When O-vacancy defect near the interface between SiO2 and GaN(1-100) (a-SiO2 side, 1.5 Å from interface 1, site with 2 Si nearest neighbors) is calculated with HISS (remark: one site in one model; shallow levels aren't counted; the defect moves or rebonds away from this site), the equilibrium trap charge state with the Fermi level at E_v of GaN is 2 e and the q (E_F at GaN CBM) is 0.00 e.